We ran r²SCAN+rVV10 on ZrRaO3 (space group No. 221) (face: (0 0 1)) and found that its surface energy of the most stable (001) termination is 0.84 J/m².
We ran r²SCAN+rVV10 on the (11-20) face of Ga4Sb3As (space group No. 156) and found that its surface energy σ is 0.59 J/m².
We ran DFT (r2SCAN) on NaTiW3Si8N16 (space group P-6m2) and found that its crystallographic density D_x is 5.42 g/cm^3, its signed distance to the hull of all other phases (positive above) is 47 meV/atom, its cohesive energy of the solid is 6.09 eV per atom and its electronic density of states at the Fermi level N(E_F) is 0.14 per eV per atom.
When Al2BaON2 (space group No. 29) is calculated with r²SCAN+rVV10, the compression modulus is 67 GPa.
When VMg3S4 (space group No. 166) is calculated with r²SCAN+rVV10, the V/N is 17.0 Å3/atom.
When Pa4PmNd3O16 (space group No. 115) is calculated with DFT (r2SCAN), the V/N is 13.6 Å3/atom.
When BaScGa (space group P-62m) is calculated with DFT-PBEsol, the enthalpy of formation is -0.16 eV per atom.
When Co2AcSi2 (space group No. 62) is calculated with DFT (r2SCAN), the compression modulus is 96 GPa.
We ran r²SCAN+rVV10 on Nb2CsAsS2 (space group No. 187) and found that its rigidity modulus is 49 GPa and its modulus of elasticity in tension is 126 GPa.
When PtSc2As (space group No. 63) is calculated with DFT (r2SCAN), the rigidity modulus is 32 GPa and the modulus of elasticity in tension is 88 GPa.
We ran r²SCAN+U on Rh2Ni13O16 (space group No. 166) and found that its V/N is 9.6 Å3/atom.
When the (001) face of GaInO3 (space group No. 33) is calculated with DFT (r2SCAN) (remark: may be polar), the surface energy σ is 1.53 J/m².
When TlIn(BO3)2 (space group R32) is calculated with hybrid DFT (HSE06), the enthalpy of formation is -1.85 eV per atom.
When Ga2Ni4Ge5 (space group No. 166) (slab: large) is calculated with DFT (r2SCAN) (remark: −0.01 eV on another face), the E_ads(H) from r2SCAN is -0.28 eV.
We ran r²SCAN+U on K2Ni2C6O15 (space group R-3c) and found that its compression modulus is 36 GPa.
We ran r²SCAN+rVV10 on the (100) surface of (CO2)(TeF6) (space group Cmmm) and found that its surface energy σ is 0.12 J/m².
We ran the study of adsorption in HSE06 (starting from r²SCAN+rVV10's structures) on the (100) surface of RaTe (space group Fm-3m) and found that its adsorption energy E_ads of S at the HSE06 level is 0.37 eV.
We ran DFT (r2SCAN) on Mg11As4Se5 (space group No. 166) and found that its rigidity modulus is 36 GPa and its modulus of elasticity in tension is 89 GPa.
When the (001) face of Au5Ni3Ca8 (space group No. 35) (no spin) is calculated with DFT (r2SCAN), the surface energy σ is 0.57 J/m².
We ran r²SCAN+rVV10 on Sr4O3 (space group No. 221) and found that its γ (most stable face and termination) is 0.53 J/m².
When La4Si2O7Se3 (space group No. 141) is calculated with DFT (r2SCAN), the crystallographic density D_x is 5.71 g/cm^3, the signed distance to the hull of all other phases (positive above) is -6 meV/atom and the cohesive energy of the solid is 6.44 eV per atom. When it is measured, the density is 5.753 g/cm³ (tetragonal, calculated from X-ray cell).
When Ir3Ni13 (space group No. 38) is calculated with DFT (r2SCAN), the compression modulus is 234 GPa.
When SnHgAg2S4 (space group No. 82) is calculated with r²SCAN+rVV10, the V/N is 24.4 Å3/atom.
When Be2GeSiP4 (space group I-42m) is calculated with r²SCAN+rVV10, the net spin moment is 0.00 μB per atom.
We ran DFT (r2SCAN) on Cu7Bi8S15 (space group No. 6) and found that its enthalpy of formation is -0.29 eV per atom.
We ran DFT (r2SCAN) on SnMo3 (space group No. 129) and found that its net spin moment is 0.00 μB per atom.
When Ga2Mg3BaGe2O10Cl2 (space group No. 2) is calculated with hybrid DFT (HSE06), the calculated minimum direct band gap is 4.47 eV, the crystallographic density D_x is 4.29 g/cm^3 and the signed distance to the hull of all other phases (positive above) is 171 meV/atom.
We ran DFT (r2SCAN) on the (01-12) face of V2Ti4O9 (space group No. 165) and found that its surface energy σ is 1.34 J/m².
When VMgO3 (space group No. 2) (ion: Cu, by: interstitial, directions: 1) is calculated with a learned potential (on structures that it relaxed and DFT didn't), the MLIP migration barrier of interstitial Cu along the lowest-energy path is 1.74 eV.
We ran DFT (r2SCAN) on GaZnHf2Ge2 (space group No. 71) and found that its V/N is 17.4 Å3/atom.
We ran DFT-PBEsol on ScMn4N5 (space group No. 71) and found that its largest atom-resolved magnetic moment is 2.77 μB, its net magnetization is 0.00 T, its abs((N_↑ − N_↓)/(N_↑ + N_↓)) at E_F is 0.00 % and its energy gain of the FM state over the most stable alternative spin configuration is -24 meV per magnetic atom.
We ran DFT (r2SCAN) on PdNi3B2 (space group No. 42) and found that its V/N is 9.4 Å3/atom.